We ran r²SCAN on Rh4AuIn5 (P4/mmm) and found that its states at the Fermi level per eV per atom of its element (Rh 4d) is 0.48, its states at the Fermi level per eV per atom of its element (Au 5d) is 0.074, its states at the Fermi level per eV per atom of its element (In 5s) is 0.042 and its states at the Fermi level per eV per atom of its element (In 5p) is 0.19.
We ran r²SCAN on Sc2Mn2Sn2C (scandium manganese tin carbide) (C2/m) and found that its states at the Fermi level per eV per atom of its element (Sc 3d) is 0.43, its states at the Fermi level per eV per atom of its element (Mn 3d) is 0.42, its states at the Fermi level per eV per atom of its element (Sn 5s) is 0.037, its states at the Fermi level per eV per atom of its element (Sn 5p) is 0.27 and its states at the Fermi level per eV per atom of its element (C 2p) is 0.095.
We ran r²SCAN on BaMg6In2 intermetallic (P4/mmm) and found that its states at the Fermi level per eV per atom of its element (Ba 5d) is 0.51, its states at the Fermi level per eV per atom of its element (In 5s) is 0.073 and its states at the Fermi level per eV per atom of its element (In 5p) is 0.54.
When Zr5Bi3S (P63/mcm) is calculated with r²SCAN, the states at the Fermi level per eV per atom of its element (Zr 4d) is 0.70, the states at the Fermi level per eV per atom of its element (Bi 6s) is 0.010, the states at the Fermi level per eV per atom of its element (Bi 6p) is 0.080 and the states at the Fermi level per eV per atom of its element (S 3p) is 0.062.
When NiPd2B (Pmma) is calculated with r²SCAN, the states at the Fermi level per eV per atom of its element (Ni 3d) is 0.55, the states at the Fermi level per eV per atom of its element (Pd 4d) is 0.37 and the states at the Fermi level per eV per atom of its element (B 2p) is 0.19.
We ran r²SCAN on Fe2Ni3Pt3 intermetallic (Pmmm) and found that its states at the Fermi level per eV per atom of its element (Fe 3d) is 0.41, its states at the Fermi level per eV per atom of its element (Ni 3d) is 0.72 and its states at the Fermi level per eV per atom of its element (Pt 5d) is 0.27.
We ran r²SCAN on La2NiIr (Amm2) and found that its states at the Fermi level per eV per atom of its element (La 5d) is 0.63, its states at the Fermi level per eV per atom of its element (La 4f) is 0.064, its states at the Fermi level per eV per atom of its element (Ni 3d) is 0.24 and its states at the Fermi level per eV per atom of its element (Ir 5d) is 0.23.
We ran r²SCAN on NbV2W2 intermetallic (R-3m) and found that its states at the Fermi level per eV per atom of its element (Nb 4d) is 0.66, its states at the Fermi level per eV per atom of its element (V 3d) is 1.39 and its states at the Fermi level per eV per atom of its element (W 5d) is 0.55.
When quadruple perovskite Mn7BiO12 (Cm) is calculated with r2SCAN+U, the states at the Fermi level per eV per atom of its element (Bi 6s) is 0.001, the states at the Fermi level per eV per atom of its element (Bi 6p) is 0.007, the states at the Fermi level per eV per atom of its element (Mn 3d) is 0.18 and the states at the Fermi level per eV per atom of its element (O 2p) is 0.090.
We ran r²SCAN on Ca2GaSi3 (calcium gallium silicide) (Imm2) and found that its states at the Fermi level per eV per atom of its element (Ca 3d) is 0.29, its states at the Fermi level per eV per atom of its element (Ga 4s) is 0.035, its states at the Fermi level per eV per atom of its element (Ga 4p) is 0.27 and its states at the Fermi level per eV per atom of its element (Si 3p) is 0.21.
When Ag6Au5Zn intermetallic (Immm) is calculated with r²SCAN, the states at the Fermi level per eV per atom of its element (Ag 4d) is 0.043, the states at the Fermi level per eV per atom of its element (Au 5d) is 0.073 and the states at the Fermi level per eV per atom of its element (Zn 3d) is 0.005.
When Nd4Bi3 (I-43d) is calculated with r2SCAN+rVV10, the states at the Fermi level per eV per atom of its element (Nd 5d) is 1.23, the states at the Fermi level per eV per atom of its element (Bi 6s) is 0.008 and the states at the Fermi level per eV per atom of its element (Bi 6p) is 0.11.
When Zr5Ga2C3 (zirconium gallium carbide) (R-3m) is calculated with r²SCAN, the states at the Fermi level per eV per atom of its element (Zr 4d) is 0.40, the states at the Fermi level per eV per atom of its element (Ga 4s) is 0.024, the states at the Fermi level per eV per atom of its element (Ga 4p) is 0.19 and the states at the Fermi level per eV per atom of its element (C 2p) is 0.043.
When La3Ag4Si2 (lanthanum silver silicide) (C2/m) is calculated with r²SCAN, the states at the Fermi level per eV per atom of its element (La 5d) is 0.47, the states at the Fermi level per eV per atom of its element (La 4f) is 0.057, the states at the Fermi level per eV per atom of its element (Ag 4d) is 0.024 and the states at the Fermi level per eV per atom of its element (Si 3p) is 0.18.
We ran r²SCAN on Nb6VGa (Pm-3) and found that its states at the Fermi level per eV per atom of its element (Nb 4d) is 0.81, its states at the Fermi level per eV per atom of its element (V 3d) is 0.95, its states at the Fermi level per eV per atom of its element (Ga 4s) is 0.033 and its states at the Fermi level per eV per atom of its element (Ga 4p) is 0.14.
When Sr2AlSn3 intermetallic (Cm) is calculated with r²SCAN, the states at the Fermi level per eV per atom of its element (Sr 4d) is 0.43, the states at the Fermi level per eV per atom of its element (Al 3p) is 0.31, the states at the Fermi level per eV per atom of its element (Sn 5s) is 0.068 and the states at the Fermi level per eV per atom of its element (Sn 5p) is 0.31.